[r²SCAN] Ta_i in amorphous TiSi, largest interstitial voids as initial sites, relaxed, arithmetic mean over sites (remark: not checked against measurements; a learned potential made the glass): solution energy referenced to bulk Ta = -0.19 eV
[RPBE on r2SCAN geometries] Al₂Cu [I4/mcm, tetragonal], nickel-for-aluminum substitution (Ni_Al), rich limits from the elemental reference phases or the onset of spontaneous vacancy formation, neglecting secondary compound phases (remark: not checked against measurements): solution energy of Ni under Cu-rich conditions, relative to bulk Ni = 0.03 eV, solution energy of Ni under Al-rich conditions, relative to bulk Ni = 0.26 eV
[PBEsol on r2SCAN geometries] NbC [Fm-3m], Ru on C's site (remark: not checked against measurements; the ideal crystal is unstable in this method): solution energy of Ru relative to bulk Ru and diamond = 4.95 eV
[r²SCAN] VC [Fm-3m], interstitial H, most stable site, H next to 1 C, H taken from H2 gas (remark: not checked against measurements; run without spin, though r2SCAN would give the crystal moments): energy of solution ΔE_sol (ZPE not included) = 1.67 eV, solution energy E_sol including zero-point energy = 1.82 eV